DFT results

Ir(acac)3* → Ir(CH₃C(O)CC(CH₃)O)(acac)2* + H* step on iridium (211) bearing 2.2 adsorbed Si atoms per nm², 1.82 nm² cell, acac: acetylacetonate | RPBE//rev-vdW-DF2 (remark: the barrier may be far too high, as the path may not begin at the reactant's lowest pose; the clean surface was searched harder than the layer) | ΔE_TS relative to the clean surface (gas-phase reference for both): 0.01 eV